Calculated properties

Crystal  Space group  System  Functional  Remark  Result
Ga3AlN3Sb  R3m, rhombohedral  -  DFT-HSE06  -  average DOS within approximately ±0.2 eV of the Fermi level 0.140 states/eV per atom
Ti4Mn  I4/m, tetragonal  in the Ti4Mo lattice  DFT-r2SCAN  -  average DOS within approximately ±0.2 eV of the Fermi level 1.373 states/eV per atom
Pd4Cu  I4/mmm, tetragonal  -  DFT-HSE06  doubtful  average DOS within approximately ±0.2 eV of the Fermi level 0.853 states/eV per atom
HfRuIr6  P4/mmm  -  AM05  -  average DOS within approximately ±0.2 eV of the Fermi level 0.789 states/eV per atom
ZrIn2Al  I4/mmm  -  PBEsol+SOC  -  average DOS within approximately ±0.2 eV of the Fermi level 0.347 states/eV per atom; average v_F 6.244 10⁵ m/s
CaY3Pt4Zn2  C2, monoclinic  -  DFT-PBEsol  -  average DOS within approximately ±0.2 eV of the Fermi level 0.561 states/eV per atom; Hill-averaged shear modulus G_H 39.72 GPa; Young's modulus (Voigt–Reuss–Hill average) 106.7 GPa; Poisson's ratio (Voigt–Reuss–Hill average) 0.343; longitudinal wave velocity of the polycrystalline aggregate 4.063 km s⁻¹; polycrystalline shear wave velocity 1.986 km s⁻¹
Heusler ZrPd2Al  Fm-3m  +2% biaxial strain in the (001) plane  v2-sregTM  -  average DOS within approximately ±0.2 eV of the Fermi level 0.686 states/eV per atom; average v_F 3.768 10⁵ m/s
TiNi2In  Fm-3m, cubic  -  LAK  -  average DOS within approximately ±0.2 eV of the Fermi level 0.847 states/eV per atom; average v_F 3.064 10⁵ m/s
BaCaZn  P4/mmm  -  DFT-HSE06  -  average DOS within approximately ±0.2 eV of the Fermi level 0.720 states/eV per atom
NiCuTe  F-43m  -2% biaxial strain in the (001) plane  DFT (LDA)  -  average DOS within approximately ±0.2 eV of the Fermi level 0.500 states/eV per atom; average v_F 5.932 10⁵ m/s; strain energy per atom 4.109 meV/atom; mean biaxial stress (tension positive) -1.793 GPa
LaNiCuZn  R3m, rhombohedral  in the YNiCuZn lattice  DFT-r2SCAN  -  average DOS within approximately ±0.2 eV of the Fermi level 0.625 states/eV per atom; average v_F 4.393 10⁵ m/s; Drude plasma energy ħω_p averaged over directions 4.730 eV; ab-plane unscreened plasma frequency 5.283 eV; unscreened plasma frequency along c 3.363 eV; bulk resistivity × MFP, directional mean 11.82 10⁻¹⁶ Ω m²
RuPt  P4/mmm, tetragonal  +1.8% shear deformation between [100] and [001]  DFT-HSE06  -  average DOS within approximately ±0.2 eV of the Fermi level 1.072 states/eV per atom; average v_F 5.617 10⁵ m/s; strain energy per atom 2.944 meV/atom; shear component of the stress tensor 3.762 GPa